Simulation summary

Calculations on a vacancy on the Zr sublattice adjacent to a W atom occupying a Hf lattice site (V_Zr–W_Hf) in ordered Hf0.5Zr0.5O2 (Pc, #7) (polar orthorhombic phase, Hf and Zr in alternate (001) planes, charge -3, spin 1/2, about C1 symmetry, nucleus: Zr with 7 O at 2.03 to 2.26 Å, 3.75 Å from the atom with the most spin) with DD-PBE0 on HSE06 geometries (remark: not checked against measurements; the sign means little, as η is near 1) yield a ⁹¹Zr quadrupole coupling constant C_Q of 32.5 MHz.
With r²SCAN on HSE06 geometries, we obtain for a Ru atom occupying a Zr lattice site (Ru_Zr) in monoclinic zirconia (charge -1, spin 1/2, about C1 symmetry, nucleus: Zr with 7 O at 2.05 to 2.27 Å, 3.17 Å from the atom with the most spin) (remark: not checked against measurements) a ⁹¹Zr quadrupole coupling constant C_Q of -20.6 MHz.